According to PBE+D3(BJ), Pt2SSe3 (P3m1, trigonal) has an energy of formation of -0.39 eV per atom.